DFT results

According to r2SCAN, LiMnCoSb (space group No. 216) has a formation energy with respect to competing phases of 176 meV per atom and a density of states at the Fermi level of 0.26 per eV per atom.
According to r2SCAN, CuCr4VS8 (space group F-43m) has a formation energy with respect to competing phases of 9 meV per atom.
According to r2SCAN, CsK4BaMg8Ga8(NO)F48·2H2O (space group No. 1) has a formation energy with respect to competing phases of 25 meV per atom.
According to r²SCAN+rVV10, Al4As2Se3 (space group No. 9) has a formation energy with respect to competing phases of 21 meV per atom and a cohesive energy (E_coh) of 4.05 eV per atom.
According to r2SCAN, MgAu2Al (space group No. 225) (remark: with spin-orbit coupling) has a formation energy with respect to competing phases of 59 meV per atom.
At the HSE06 level, TlMg2OsO6 (space group C2) shows a formation energy with respect to competing phases of 23 meV per atom.
According to r²SCAN+U, Mn5SiO12 (space group No. 65) has a formation energy with respect to competing phases of 28 meV per atom.
According to r2SCAN, CoPdGe (space group No. 63) has a formation energy with respect to competing phases of 96 meV per atom, a cohesive energy (E_coh) of 4.43 eV per atom and a density of states at the Fermi level of 0.32 per eV per atom.
At the r2SCAN level, LaIrSi (space group No. 198) shows a formation energy with respect to competing phases of -68 meV per atom and a density of states at the Fermi level of 0.30 per eV per atom.
At the r²SCAN+rVV10 level, K2ZnSn (space group P63/mmc) shows a formation energy with respect to competing phases of 69 meV per atom.
At the r²SCAN+U level, Sc2GaTiO6 (space group Pna21) shows a formation energy with respect to competing phases of 61 meV per atom.
According to r2SCAN, CuCoF8 (space group C2/c) has a formation energy with respect to competing phases of 90 meV per atom.
According to r²SCAN+rVV10, LiMoAsS (space group No. 160) has a formation energy with respect to competing phases of 65 meV per atom.
At the r2SCAN level, Ru3Ge2 (space group No. 11) shows a formation energy with respect to competing phases of 79 meV per atom and a cohesive energy (E_coh) of 5.47 eV per atom.
According to r2SCAN, Co2NiCu5 (space group No. 166) has a formation energy with respect to competing phases of 54 meV per atom and a density of states at the Fermi level of 0.52 per eV per atom.
At the r2SCAN level, V9Os3Ir2B22 (space group No. 187) shows a formation energy with respect to competing phases of 38 meV per atom.
According to r2SCAN, Y2Mn2Cm2O5Te2F2 (space group C2) has a formation energy with respect to competing phases of 110 meV per atom.
According to r²SCAN+rVV10, Ir2WTe6 (space group No. 2) has a formation energy with respect to competing phases of 29 meV per atom.
At the r2SCAN level, phosphorus(V) nitride (P3N5) (space group No. 14) shows a formation energy with respect to competing phases of 24 meV per atom.
According to r²SCAN+rVV10, RbPbCl3 (space group I4mm) has a formation energy with respect to competing phases of 156 meV per atom.
According to r2SCAN, MgAlGeN3 (space group No. 4) has a formation energy with respect to competing phases of 9 meV per atom and a cohesive energy (E_coh) of 4.95 eV per atom.
At the r2SCAN level, Sn2VO4 (space group No. 135) (remark: with spin-orbit coupling) shows a formation energy with respect to competing phases of 52 meV per atom.
According to r2SCAN, SrScRhS4 (space group No. 11) has a formation energy with respect to competing phases of 87 meV per atom and a cohesive energy (E_coh) of 4.94 eV per atom.
According to r2SCAN, Sc2MoN4 (space group Pnma) has a formation energy with respect to competing phases of 53 meV per atom.